We ran PBE+D3 on a (001)-oriented surface of B1 rubidium fluoride (17.2 Å film) and found that its valence band maximum below the vacuum level is 5.68 eV.
When a (11-20)-oriented surface of magnesium phosphide (P-3m1, no. 164) (10.3 Å film) is calculated with PBEsol, the valence band maximum below the vacuum level is 4.40 eV.
We ran r²SCAN on the (11-20) surface of wurtzite AlP (P63mc) (15.5 Å film) and found that its valence band maximum below the vacuum level is 5.97 eV.
When a sheet of InS (P63/mmc) (1 layer) is calculated with HSE06@PBE, the valence band maximum below the vacuum level is 6.93 eV.
We ran PBE+D4 on a free-standing 2D crystal of ordered BiSbSe1.5S0.5Te (Pm, no. 6) (1 layer) (remark: doubtful) and found that its valence band maximum below the vacuum level is 5.61 eV.
We ran LDA on a (100)-oriented film of gallium oxide (about 12 Å thick, with In for the outermost Ga) and found that its valence band maximum below the vacuum level is 7.08 eV.
When a (110)-oriented surface of tetragonal lithium indium oxide (4.6 Å film) is calculated with HSE06@PBE, the valence band maximum below the vacuum level is 6.23 eV.
We ran PBEsol on a (001)-oriented surface of copper tantalum sulfide (CuTaS3) (Pnma, no. 62) (11.7 Å film) and found that its valence band maximum below the vacuum level is 5.53 eV.
We ran PBE on a (10-10)-oriented surface of Al6C3SeS2 (P31m, no. 157) (5.2 Å film) and found that its valence band maximum below the vacuum level is 4.32 eV.
When the (100) surface of NaZnP (P4/nmm) (10.0 Å film) is calculated with PBE+D3, the valence band maximum below the vacuum level is 3.60 eV.
We ran LAK on a (010)-oriented film of gallium aluminum phosphide (GaAl2P3) (about 12 Å thick ({110} on the underlying cubic axes), with Sb for the outermost P) and found that its valence band maximum below the vacuum level is 4.31 eV.
We ran PBE on a (11-20)-oriented surface of indium aluminum antimonide (InAl2Sb3) (P3m1, no. 156) (9.0 Å film) and found that its valence band maximum below the vacuum level is 4.77 eV.